Within ωB97X-D3(BJ), the gas-phase protolysis MoBr4 + HI → MoBr3I + HBr is found to have a reacting Mo-Br bond length in reactant 1 of 2.36 Å, a Mayer bond order of the reacting Mo-Br bond in the first reactant of 1.17, a Mo Hirshfeld charge (first reactant) of 0.49 e, a reacting H-I bond distance in reactant 2 of 1.61 Å and a Mayer bond order of the second reactant's reacting hydrogen–iodine bond of 0.99.